Computed values

- (1 1 0)-oriented Fe₅Al₄Si surface (P4/mmm), film thickness 8.0 Å: DFT-PBEsol surface energy 2.34 J/m2
- (1 1 0)-oriented Hf₄MoPd₃ surface (P4/mmm), film thickness 9.2 Å: DFT-PBEsol surface energy 1.93 J/m2
- (1 0 0)-oriented ordered SrS₀.₈Se₀.₂ surface (C2/m), film thickness 18.4 Å: DFT (r2SCAN) surface energy 1.22 J/m2
- (1 0 0)-oriented Hf₂WSi₂ surface (P4/mbm), film thickness 16.5 Å: hybrid DFT (HSE06) (remark: doubtful: it includes the strain energy of another functional's geometry) surface energy 2.85 J/m2